{"compound": "Cu2MnTe2", "space_group": "F-43m", "system": "(100) surface", "method": "DFT (r2SCAN)", "surface formation energy [J m-2]": 0.40}
{"compound": "La3Cu4Si4", "space_group": "Immm", "system": "(0 1 5) slab", "method": "DFT (r2SCAN)", "surface formation energy [J m-2]": 1.29}
{"compound": "Mg11Cd4SnTe16", "space_group": "I-42m", "system": "(101) surface", "method": "DFT (r2SCAN)", "surface formation energy [J m-2]": 0.28}
{"compound": "KTe2F9", "space_group": "P-1", "system": "(1 0 0) slab", "method": "r2SCAN+rVV10", "surface formation energy [J m-2]": 0.26}
{"compound": "IrAl5", "space_group": "I4/mcm", "system": "(0 0 1) slab", "method": "DFT (r2SCAN)", "surface formation energy [J m-2]": 1.35}
{"compound": "CrSnSbO6", "space_group": "P42nm", "system": "(1 1 1) slab", "method": "r2SCAN+U", "remark": "may be polar", "surface formation energy [J m-2]": 1.71}
{"compound": "Hf5Sn3", "space_group": "P63/mcm", "system": "(11-22) slab", "method": "DFT (r2SCAN)", "surface formation energy [J m-2]": 1.58}
{"compound": "VTe2I2", "space_group": "C2/m", "system": "(1 1 -2) slab", "method": "r2SCAN+D4", "surface formation energy [J m-2]": 0.13}
{"compound": "Zr3Ti2Ga3", "space_group": "P63/mcm", "system": "(11-20) slab", "method": "r2SCAN+rVV10", "surface formation energy [J m-2]": 2.26}
{"compound": "Th3RuTe2", "space_group": "Cmcm", "system": "(1 0 1) slab", "method": "r2SCAN+rVV10", "remark": "perhaps lowered by a distortion", "surface formation energy [J m-2]": 1.09}
{"compound": "A15 Nb3Ir", "system": "(2 2 1) slab", "method": "DFT (r2SCAN)", "surface formation energy [J m-2]": 2.91}
{"compound": "V20Si4C7As", "space_group": "Cmm2", "system": "(001) surface", "method": "DFT (r2SCAN)", "surface formation energy [J m-2]": 2.43}
{"compound": "BeAl2GeN4", "space_group": "I-42m", "system": "(110) surface", "method": "DFT (r2SCAN)", "surface formation energy [J m-2]": 2.40}
{"compound": "V2Cr3Si3", "space_group": "Ibam", "system": "(0 3 1) slab", "method": "DFT (r2SCAN)", "surface formation energy [J m-2]": 2.24}
{"compound": "Li3GdAs2", "space_group": "P-3m1", "system": "(0001) slab", "method": "DFT (r2SCAN)", "remark": "may be polar", "surface formation energy [J m-2]": 0.85}
{"compound": "chalcopyrite CdGeP2", "system": "(2 1 1) slab", "method": "DFT (r2SCAN)", "surface formation energy [J m-2]": 0.81}
{"compound": "alpha-cristobalite SiO2", "space_group": "P41212", "system": "(0 0 1) slab", "method": "DFT (r2SCAN)", "surface formation energy [J m-2]": 2.21, "observed": "SiO2 (phase not stated): mean surface energy = 0.2577 J/m² (powder, filler surface in air, sum of dispersion and polar components, gravimetric wetting measurement)"}
{"compound": "Sr5Sn2N6", "space_group": "C2/c", "system": "(1 1 0) slab", "method": "DFT (r2SCAN)", "surface formation energy [J m-2]": 0.86}
{"compound": "Hf2TaC2", "space_group": "C2/c", "system": "(0 1 0) slab", "method": "DFT (r2SCAN)", "surface formation energy [J m-2]": 2.79}
{"compound": "Zr5RuSb2", "space_group": "Pbcn", "system": "(0 1 0) slab", "method": "DFT (PBEsol)", "surface formation energy [J m-2]": 1.36}
{"compound": "Hf3Pd3Al2", "space_group": "P63/mcm", "system": "(10-10) slab", "method": "DFT (r2SCAN)", "surface formation energy [J m-2]": 1.81}
{"compound": "B2 ScCu", "space_group": "Pm-3m", "system": "(1 0 0) slab", "method": "DFT (r2SCAN)", "surface formation energy [J m-2]": 1.73}
{"compound": "UB12", "space_group": "Fm-3m", "system": "(2 1 0) slab", "method": "r2SCAN+rVV10", "surface formation energy [J m-2]": 3.45}
{"compound": "AgCuHgGeTe4", "space_group": "I-4", "system": "(123) surface", "method": "r2SCAN+rVV10", "surface formation energy [J m-2]": 0.46}
{"compound": "Sm2(SeO3)3", "space_group": "P-1", "system": "(1 1 1) slab", "method": "DFT (r2SCAN)", "surface formation energy [J m-2]": 0.38}
{"compound": "Sr17Cu18AuP18", "space_group": "C2", "system": "(010) surface", "method": "DFT (r2SCAN)", "surface formation energy [J m-2]": 0.93}
{"compound": "Sr3AlO4F", "space_group": "I4/mcm", "system": "(1 1 1) slab", "method": "DFT (r2SCAN)", "surface formation energy [J m-2]": 1.06}
{"compound": "ZrMo2O8", "space_group": "P-3m1", "system": "(0001) surface", "method": "DFT (r2SCAN)", "surface formation energy [J m-2]": 0.13}
{"compound": "In2SbS", "space_group": "P4/mmm", "system": "(101) surface", "method": "r2SCAN+rVV10", "remark": "perhaps lowered by a distortion", "surface formation energy [J m-2]": 0.47}
{"compound": "Hf3Ni2Si3", "space_group": "Cmcm", "system": "(1 3 1) slab, spin polarization neglected", "method": "DFT (r2SCAN)", "surface formation energy [J m-2]": 2.12}
{"compound": "Lu2Ni2Al", "space_group": "Immm", "system": "(0 1 1) slab, spin polarization neglected", "method": "DFT (r2SCAN)", "surface formation energy [J m-2]": 1.55}
{"compound": "KSnTe2", "space_group": "I4/mcm", "system": "(1 0 1) slab", "method": "DFT (r2SCAN)", "remark": "perhaps lowered by a distortion", "surface formation energy [J m-2]": 0.17}